Calculated properties

With PBEsol, we obtain for AgCuTl2S4 (I-42m, #121) (biaxial ε∥ = +2.4%, (001) plane) a lowest optical phonon at the zone centre (negative if imaginary) of 44.21 cm⁻¹.

Calculations on NaLa2TaO6 (P21/c) (+2.25% shear strain between [010] and [100]) with CHGNet 0.3.0 (machine-learned potential) yield a lowest optical phonon at the zone centre (negative if imaginary) of 45.40 cm⁻¹.